{"compound": "SrSn", "space_group": "Cmcm", "system": "r2SCAN structure, axes c < a < b", "method": "LAK + Boltzmann transport with a constant relaxation time", "remark": "the same calculation in r2SCAN missed its lab check on Hall coefficients for a constant mean free path; the mean Hall coefficient's sign depends on the scattering that is assumed; so anisotropic that a polycrystal's value can lie far from the mean", "ordinary weak-field Hall coefficient at 295 K (negative if electron-like) (field along a) [×10⁻¹⁰ m³/C]": -6.23, "ordinary weak-field Hall coefficient at 295 K (negative if electron-like) (field along b) [×10⁻¹⁰ m³/C]": 23.3, "ordinary weak-field Hall coefficient at 295 K (negative if electron-like) (field along c) [×10⁻¹⁰ m³/C]": 4.33, "ordinary weak-field Hall coefficient at 295 K (negative if electron-like) (averaged over directions) [×10⁻¹⁰ m³/C]": 7.15}
{"compound": "CaPd2Ge2", "space_group": "I4/mmm", "system": "r2SCAN structure", "method": "HSE06 + Boltzmann transport with a constant mean free path", "remark": "the same calculation in r2SCAN missed its lab check", "ordinary weak-field Hall coefficient at 295 K (negative if electron-like) (field along a) [×10⁻¹⁰ m³/C]": 0.370, "ordinary weak-field Hall coefficient at 295 K (negative if electron-like) (field along c) [×10⁻¹⁰ m³/C]": 1.08, "ordinary weak-field Hall coefficient at 295 K (negative if electron-like) (averaged over directions) [×10⁻¹⁰ m³/C]": 0.605}
{"compound": "SrIrIn2", "space_group": "Cmcm", "system": "r2SCAN structure, axes a < c < b", "method": "r2SCAN+SOC + Boltzmann transport with a constant mean free path", "remark": "the same calculation in r2SCAN missed its lab check; the mean Hall coefficient's sign depends on the scattering that is assumed; so anisotropic that a polycrystal's value can lie far from the mean", "ordinary weak-field Hall coefficient at 295 K (negative if electron-like) (field along a) [×10⁻¹⁰ m³/C]": -4.78, "ordinary weak-field Hall coefficient at 295 K (negative if electron-like) (field along b) [×10⁻¹⁰ m³/C]": 1.40, "ordinary weak-field Hall coefficient at 295 K (negative if electron-like) (field along c) [×10⁻¹⁰ m³/C]": 1.38, "ordinary weak-field Hall coefficient at 295 K (negative if electron-like) (averaged over directions) [×10⁻¹⁰ m³/C]": -0.668}
{"compound": "Zr5Sn3C", "space_group": "P63/mcm", "system": "r2SCAN structure", "method": "LAK + Boltzmann transport with a constant mean free path", "remark": "the same calculation in r2SCAN missed its lab check; so anisotropic that a polycrystal's value can lie far from the mean", "ordinary weak-field Hall coefficient at 295 K (negative if electron-like) (field along a) [×10⁻¹⁰ m³/C]": -1.81, "ordinary weak-field Hall coefficient at 295 K (negative if electron-like) (field along c) [×10⁻¹⁰ m³/C]": -8.33, "ordinary weak-field Hall coefficient at 295 K (negative if electron-like) (averaged over directions) [×10⁻¹⁰ m³/C]": -3.99}
{"compound": "Li2RhIn", "space_group": "F-43m", "system": "r2SCAN structure", "method": "r2SCAN+SOC + Boltzmann transport with a constant mean free path", "remark": "the same calculation in r2SCAN missed its lab check; the mean Hall coefficient's sign depends on the scattering that is assumed", "ordinary weak-field Hall coefficient at 295 K (negative if electron-like) [×10⁻¹⁰ m³/C]": -0.365}
{"compound": "LaMgGa", "space_group": "P-62m", "system": "r2SCAN structure", "method": "r2SCAN + Boltzmann transport with a constant mean free path", "remark": "this method missed its lab check; the bands' parts of the mean Hall coefficient nearly cancel, so unequal scattering could change even its sign; so anisotropic that a polycrystal's value can lie far from the mean", "ordinary weak-field Hall coefficient at 295 K (negative if electron-like) (field along a) [×10⁻¹⁰ m³/C]": -110, "ordinary weak-field Hall coefficient at 295 K (negative if electron-like) (field along c) [×10⁻¹⁰ m³/C]": 110, "ordinary weak-field Hall coefficient at 295 K (negative if electron-like) (averaged over directions) [×10⁻¹⁰ m³/C]": -36.6}
{"compound": "Sr3Sn5", "space_group": "Cmcm", "system": "r2SCAN structure, axes b < a < c", "method": "r2SCAN + Boltzmann transport with a constant relaxation time", "remark": "this method missed its lab check on Hall coefficients for a constant mean free path", "ordinary weak-field Hall coefficient at 295 K (negative if electron-like) (field along a) [×10⁻¹⁰ m³/C]": 1.05, "ordinary weak-field Hall coefficient at 295 K (negative if electron-like) (field along b) [×10⁻¹⁰ m³/C]": 2.06, "ordinary weak-field Hall coefficient at 295 K (negative if electron-like) (field along c) [×10⁻¹⁰ m³/C]": -2.88, "ordinary weak-field Hall coefficient at 295 K (negative if electron-like) (averaged over directions) [×10⁻¹⁰ m³/C]": 0.077}
{"compound": "Nb5Pt3O", "space_group": "P63/mcm", "system": "r2SCAN structure", "method": "LAK + Boltzmann transport with a constant relaxation time", "remark": "the same calculation in r2SCAN missed its lab check on Hall coefficients for a constant mean free path; the mean Hall coefficient's sign depends on the scattering that is assumed; may not be converged; so anisotropic that a polycrystal's value can lie far from the mean", "ordinary weak-field Hall coefficient at 295 K (negative if electron-like) (field along a) [×10⁻¹⁰ m³/C]": -2.09, "ordinary weak-field Hall coefficient at 295 K (negative if electron-like) (field along c) [×10⁻¹⁰ m³/C]": -1.36, "ordinary weak-field Hall coefficient at 295 K (negative if electron-like) (averaged over directions) [×10⁻¹⁰ m³/C]": -1.85}